{"compound": "β-B2O3", "space_group": "Cmc21", "method": "derived from r2SCAN and from diffusion Monte Carlo on cohesion (with LDA's fixed nodes)", "volumetric cohesive energy E_coh/V calculated with diffusion QMC [eV/Å³]": 0.899}
{"compound": "AlBO3", "space_group": "C2/c", "method": "derived from r2SCAN and from diffusion Monte Carlo on cohesion (with LDA's fixed nodes)", "volumetric cohesive energy E_coh/V calculated with diffusion QMC [eV/Å³]": 0.877}